When zinc replacing arsenic (Zn<sub>As</sub>) (site 1 of 3) in Ba<sub>2</sub>AuCu<sub>3</sub>As<sub>4</sub> in C222 (site fraction 1/12) is calculated with DFT (PBEsol), the substitution energy is 0.6 eV.

When iron replacing nickel (Fe<sub>Ni</sub>) in CuAl2-type Ta<sub>2</sub>Ni (site fraction 1/8) is calculated with AM05 (remark: doubtful: it includes the strain energy of another functional's geometry), the substitution energy is 0.1 eV.

We ran MACE-MPA-0 (machine-learned potential) on cadmium replacing copper (Cd<sub>Cu</sub>) in Cu<sub>2</sub>In<sub>2</sub>S<sub>3</sub>Te in C2 (site fraction 1/8) and found that its substitution energy is -0.2 eV.

We ran DFT (PBEsol) on gallium replacing silicon (Ga<sub>Si</sub>) (next to 1 Hf, 5 Si, 1 Ta and 3 V) in HfTaVSi<sub>6</sub> in P2 (site fraction 1/24) and found that its substitution energy is 0.6 eV.

When manganese replacing cobalt (Mn<sub>Co</sub>) (6-fold site) in Sc<sub>3</sub>Co<sub>2</sub>In<sub>4</sub> in P-6 (site fraction 1/6) is calculated with rVV10, the substitution energy is 0.7 eV.

When iron replacing iridium (Fe<sub>Ir</sub>) in V<sub>6</sub>IrNi in Pm-3 (site fraction 1/4) is calculated with r2SCAN+rVV10, the substitution energy is 1.8 eV.

We ran optPBE-vdW on Pd substituting for Nb in Nb in Im-3m (1 in 32) and found that its substitution energy is -0.7 eV.

When Ta substituting for Ti (next to 3 S and 3 Se) in Ti2Pt3S5Se5 in P1 (1 in 4) is calculated with r2SCAN+D3(BJ), the substitution energy is 1.1 eV.

We ran hybrid DFT (HSE06) on silver replacing strontium (Ag<sub>Sr</sub>) in SrAl<sub>4</sub>O<sub>7</sub> in C2/c (site fraction 1/4) and found that its substitution energy is 8.0 eV.

When barium replacing lanthanum (Ba<sub>La</sub>) (7-fold site) in La<sub>3</sub>BiO<sub>7</sub> in Cmcm (site fraction 1/12) is calculated with DFT (r2SCAN) (remark: doubtful: two programs disagree under PBEsol), the substitution energy is 4.6 eV.

We ran DFT-LDA on aluminum replacing nitrogen (Al<sub>N</sub>) (site 1 of 2) in arsenopyrite-type IrN<sub>2</sub> (site fraction 1/24) (remark: doubtful: it includes the strain energy of another functional's geometry) and found that its substitution energy is 3.2 eV.

We ran DFT (r2SCAN) on iodine replacing tellurium (I<sub>Te</sub>) in Nb<sub>3</sub>AsTe<sub>3</sub> in P6<sub>3</sub>/m (site fraction 1/18) and found that its substitution energy is 0.4 eV.

When antimony replacing selenium (Sb<sub>Se</sub>) (site 2 of 2) in ordered PbSe<sub>0.5</sub>Te<sub>0.5</sub> in P2/m (site fraction 1/6) is calculated with MS0 (remark: doubtful: it includes the strain energy of another functional's geometry), the substitution energy is 1.5 eV.

We ran hybrid DFT (HSE06) on copper replacing palladium (Cu<sub>Pd</sub>) (12-fold site) in La<sub>3</sub>Pd<sub>5</sub>Si in C2/m (site fraction 1/20) (remark: doubtful: it includes the strain energy of another functional's geometry) and found that its substitution energy is 1.3 eV.

We ran DFT-LDA on silicon replacing germanium (Si<sub>Ge</sub>) in Cu<sub>2</sub>GeS<sub>3</sub> in Cmc2<sub>1</sub> (site fraction 1/6) (remark: doubtful: it includes the strain energy of another functional's geometry) and found that its substitution energy is -0.8 eV.

We ran DFT (PBEsol) on Ge substituting for Sn in Ca2Pt2Sn in C2/m (1 in 6) and found that its substitution energy is 0.0 eV.

When silicon replacing indium (Si<sub>In</sub>) in Ba<sub>2</sub>Zn<sub>4</sub>InGe<sub>3</sub> in P-4m2 (site fraction 1/4) is calculated with hybrid DFT (HSE06), the substitution energy is 0.4 eV.

When gold replacing silver (Au<sub>Ag</sub>) in CaAg<sub>2</sub>Zn<sub>2</sub> in I4/mmm (site fraction 1/10) is calculated with rMS-RPBEl (remark: doubtful: it includes the strain energy of another functional's geometry), the substitution energy is -0.7 eV.

When arsenic replacing niobium (As<sub>Nb</sub>) in delta′-NbN (site fraction 1/24) is calculated with mBEEF (remark: doubtful: it includes the strain energy of another functional's geometry), the substitution energy is 5.1 eV.

We ran hybrid DFT (HSE06) on vanadium replacing molybdenum in MoCu in P4/mmm (site fraction 1/16) and found that its substitution energy is -0.3 eV.

We ran r2SCAN+D3(BJ) on bismuth replacing zirconium (Bi<sub>Zr</sub>) in Ba<sub>2</sub>ZrTiO<sub>6</sub> in P4mm (site fraction 1/4) and found that its substitution energy is 8.8 eV.

When nitrogen replacing carbon (N<sub>C</sub>) (site 3 of 5) in Si<sub>6</sub>C<sub>5</sub>Ge in Pm (site fraction 1/10) is calculated with hybrid DFT (HSE06), the substitution energy is 0.2 eV.

When chlorine replacing sulfur (Cl<sub>S</sub>) (site 5 of 6) in Mg<sub>3</sub>CdZn<sub>2</sub>S<sub>6</sub> in R3m (site fraction 1/18) is calculated with r2SCAN+D3(BJ) (remark: doubtful: it includes the strain energy of another functional's geometry), the substitution energy is 1.3 eV.

We ran DFT (PBEsol) on antimony replacing nickel (Sb<sub>Ni</sub>) in Ni<sub>2</sub>Mn<sub>3</sub>O<sub>8</sub> in C2/m (site fraction 1/8) and found that its substitution energy is 0.5 eV.